Computed values

Q: What does PBEsol give for PdCoNbSi2 (I-4m2)?
A: The bulk elastic modulus is 205 GPa.

Q: What does TASK give for InSc5N6 (Pmmm)?
A: The directional harmonic mean hole mass ⟨1/mh*⟩⁻¹ is 0.428 m₀.

Task: estimate the HSE06 result for GaSc6N7 (I4/mmm) (at the lattice parameters of Sc6InN7).
Answer: ⟨dNN⟩ 2.216 Å and average distance from the Ga site to its 6 nearest neighbors 2.226 Å

Q: What does MACE-MPA-0 (machine-learned potential) give for ZnCuIrEu (R3m) (remark: without LO-TO splitting)?
A: The top zone-centre optical mode is 224 1/cm.

Q: What does MS-B86bl give for GaPtZrLi (F-43m)?
A: The average volume per atom is 15.7 Å³/atom.

Q: What does PBEsol give for SnZn2Ti (P4/mmm)?
A: The C13 is 62.63 GPa, the C33 is 183.8 GPa, the C44 is 66.91 GPa, the free-carrier plasma energy averaged over all directions is 4.778 eV, the ħω_p,ab is 4.840 eV and the intraband plasma energy for polarisation parallel to the c axis is 4.651 eV.

Task: estimate the PBEsol result for Zn2Ge2P3Sb (C2) (remark: doubtful).
Answer: average high-frequency dielectric constant 15.06 and directionally averaged long-wavelength refractive index 3.881

Task: estimate the HSE06 result for Au3VSe4 (P-43m) (+0.75% biaxial strain in the (110) plane).
Answer: lowest zone-center optical phonon frequency (negative if imaginary) 29.17 1/cm

Q: What does PET-OMAD-S (machine-learned potential) give for Al5P2As2Bi (R3m) (-1.5% biaxial strain parallel to (0001)) (remark: without LO-TO splitting)?
A: The top zone-centre optical mode is 439 1/cm.

Q: What does SevenNet-0 (machine-learned potential) give for ordered Rb2Te0.5Se0.5 (P4/mmm)?
A: The lowest zone-center optical phonon frequency (negative if imaginary) is 35.57 1/cm.

Task: estimate the AM05 result for ZnPt3Ca2 (R-3m).
Answer: DOS near EF (about ±0.4 eV) 0.371 states/eV per atom

Task: estimate the r2SCAN result for La2Ge2Se (R-3m).
Answer: DOS near EF (about ±0.2 eV) 0.349 states/eV per atom

Q: What does rVV10 give for Nb2Te (P4/nmm) (remark: without LO-TO splitting)?
A: The top zone-centre optical mode is 230 1/cm.

Q: What does vdW-DF3-opt1 give for WPtCd (P4/nmm)?
A: The DOS near EF (about ±0.2 eV) is 0.448 states/eV per atom.

Task: estimate the SOGGA result for PtNaRbF6 (P312).
Answer: enthalpy of formation -2.09 eV per atom

Q: What does mBEEF give for Ta2BaK2O7 (I4/mmm) (under an applied pressure of 8 GPa)?
A: The theoretical minimum direct band gap is 2.818 eV.